[DFT (r2SCAN)] Ni2PdSi2 [P4/mbm]: formation energy per atom = -0.5 eV per atom
[r2SCAN+rVV10] Bi2CaO4 [R-3m]: cell volume per atom = 18 Å³/atom
[hybrid DFT (HSE06)] Cs2LiSb [Cmcm], (010) slab, thickness t = 17.5 Å: IP = 2.5 eV
[DFT (LDA)] Al2CuIr [Cmme], substitutional Cd impurity at the Al site (12-fold site), substituted fraction x = 1/24 (remark: doubtful: it includes the strain energy of another functional's geometry): substitution energy E_sub = 1.5 eV
[DFT (PBEsol)] S2Y [C2/m]: calculated minimum direct band gap = 1.978 eV
[DFT (LDA)] Ga16TaTe15 [P3m1]: average DOS within approximately ±0.4 eV of the Fermi level = 0.201 states/eV per atom
[DFT (PBEsol)] Cl5LiSn2 [P1]: CBM effective mass = 0.65 mₑ
[PBEsol+U] AlFeLa2O6 [C2/m], substitutional N impurity at the O site (5-fold site), 16.7% N-doped (remark: doubtful): calculated max. energy gap near EF = 0.249 eV
[DFT (r2SCAN)] O2V [Cmcm], (110) slab, thickness t = 14.0 Å: CBM depth below vacuum = 4.3 eV
[TASK] AsHgSbSr2 [Cmc21], (100) slab, thickness t = 4.6 Å: IP = 3.1 eV
[TASK] Cl2PtS2 [C2/m], two-dimensional (2D) nanosheet, layer count 1: IP = 7.1 eV
[DFT (PBEsol)] WRu2Zn [Fm-3m], neutral Zn vacancy, 32-atom cell: average DOS within approximately ±0.4 eV of the Fermi level = 0.362 states/eV per atom
[DFT (PBEsol)] SrZn3Sb3 [R-3] (remark: doubtful): average DOS within approximately ±0.4 eV of the Fermi level = 0.373 states/eV per atom
[BLYP] CoGe2NiZr2 [P-4m2]: average DOS within approximately ±0.4 eV of the Fermi level = 0.714 states/eV per atom, spin polarisation near the Fermi level = -2.67 %, largest local spin magnetic moment μ_spin = 0.386 Bohr magnetons
[DFT (LDA)] Sb3Sn4Te [Cmmm], substitutional I impurity at the Te site, substituted fraction x = 1/4 (remark: doubtful: it includes the strain energy of another functional's geometry): substitution energy E_sub = -0.8 eV
[DFT (r2SCAN)] NiAgCu2 [R3m]: lattice parameter a = 2.639 Å, lattice parameter c = 25.35 Å, density = 9.569 g/cm³, mean nearest-neighbour (NN) spacing = 2.522 Å, separation of the closest pair of atoms = 2.471 Å
[DFT (r2SCAN)] Cd2SSe [Pmmn], neutral Se antisite on the S site, 32-atom cell, chemical potentials of the pure elements: E_form = 0.2 eV
[DFT (PBEsol)] Mg3N8W4Zn [C2/m]: formation energy per atom = -0.9 eV per atom
[OFR2] Ga2PSb [P1], neutral P-on-Ga antisite (site 5 of 6), 24-atom cell: calculated energy of the lowest unoccupied state relative to the highest occupied state = 0.000 eV
[HSE12s] Al4Cu2Ir2Ru [I-4m2], (100) slab, thickness t = 4.0 Å: CBM depth below vacuum = 4.3 eV
[DFT (PBEsol)] Fe4Mo [I4/m], (110) slab, thickness t = 13.5 Å: net magnetization = 1.7 μB/atom
[HISS] AgCuLa, (110)-oriented film, roughly 8 angstroms thick, using the ordered phase's crystallographic axes: vacuum work function = 2.4 eV
[vdW-DF-cx] Al6C3N2 [R-3m], substitutional Ir impurity at the Al site (next to 1 N), substituted fraction x = 1/24 (remark: doubtful: it includes the strain energy of another functional's geometry): substitution energy E_sub = 3.9 eV
[DFT (r2SCAN)] GeSi2 [P2/m], Al substituting for Si (next to 2 Ge and 2 Si), 1 in 16: calculated max. energy gap near EF = 0.441 eV, calculated energy of the lowest unoccupied state relative to the highest occupied state = 0.000 eV
[HSE12] Ge3Hf5N [P63/mcm]: average DOS within approximately ±0.4 eV of the Fermi level = 0.269 states/eV per atom
[DFT (r2SCAN)] HfSiO4 [I41/amd], Ir substituting for Si, 1 in 8: calculated energy of the lowest unoccupied state relative to the highest occupied state = 1.111 eV
[DFT (r2SCAN)] Ni4Pd4Rh, (100)-oriented film, roughly 8 angstroms thick, using the ordered phase's crystallographic axes: net magnetization = 0.7 μB/atom
[vdW-DF-C09] PPdSc [Pnma], (001) slab, thickness t = 11.2 Å (remark: doubtful: it includes the strain energy of another functional's geometry): E_surf = 2.2 J m-2
[r2SCAN+D3(BJ)] MoSSe [Pmma], neutral vacant Se site, periodic cell with 24 atoms: average outward displacement of the defect's nearest neighbors = -0.045 Å, maximum atomic displacement in the host lattice = 0.063 Å
[DFT (LDA)] Ca2Nb3O8 [C2/m], neutral vacant Nb site (site 2 of 2), periodic cell with 26 atoms (remark: doubtful: a missing or small moment may come from starting with too little spin, or none): average DOS within approximately ±0.4 eV of the Fermi level = 0.116 states/eV per atom
[hybrid DFT (HSE06)] Zr2TiGeO8 [I-4]: calculated max. energy gap near EF = 4.997 eV, calculated energy of the lowest unoccupied state relative to the highest occupied state = 4.997 eV
[DFT (r2SCAN)] Ba2LaRuS3O3 [Fmm2]: calculated band gap = 0.2 eV